## Ca-doped polar orthorhombic ZrO2 (Pca2₁) with Ca on 3.12% of cation sites and charge-compensating vacancies on 1.56% of O sites, (111) film at 0% biaxial strain, one quasi-random Zr31CaO63 cell
r2SCAN+rVV10 results
mean Ca charge state from Bader partitioning, positive for electron loss: 1.58 e
mean Zr charge state from Bader partitioning, positive for electron loss: 2.69 e
mean O charge state from Bader partitioning, positive for electron loss: -1.35 e

## Ca-substituted Pbca Hf0.5Zr0.5O2 (antipolar orthorhombic), Ca/(all cations) = 3.12%, compensating O vacancy site fraction = 1.56%, clamped to the polar phase's (001) plane at +3% biaxial strain, in its own lowest orientation, one quasi-random Zr16Hf15CaO63 cell
r2SCAN+rVV10 results
mean Ca charge state from Bader partitioning, positive for electron loss: 1.59 e
mean Hf charge state from Bader partitioning, positive for electron loss: 2.73 e
mean Zr charge state from Bader partitioning, positive for electron loss: 2.69 e
mean O charge state from Bader partitioning, positive for electron loss: -1.36 e

## P21/c HfO2 with 3.12% of the cations replaced by Ca, charge-balanced by O vacancies at 1.56% site concentration, clamped to the polar phase's (111) plane at +1% biaxial strain, in its own lowest orientation, one quasi-random Hf31CaO63 cell
r2SCAN+rVV10 results
mean Ca charge state from Bader partitioning, positive for electron loss: 1.57 e
mean Hf charge state from Bader partitioning, positive for electron loss: 2.71 e
mean O charge state from Bader partitioning, positive for electron loss: -1.36 e